{"formula": "CaYPt4Sn2", "sg": "P-6m2", "case": "(11-20) surface, 6.8 Å film", "xc": "r²SCAN+SOC", "remark": "doubtful: it includes the strain energy of another functional's geometry", "surface energy [J/m^2]": 1.19}